Computed values

compound, space group, method, result
CaSc3Zn4, P4/mmm, DFT (r2SCAN), "CIELAB lightness 75; CIELAB a* (+ red, − green) 1; b* 2; CIE 1976 a,b chroma 2"
Ag2SnTeSe2, Cmc21, GW (G0W0@HSE06), quasi-particle pole strength at the valence band top 0.75; renormalisation factor Z at the conduction-band minimum 0.77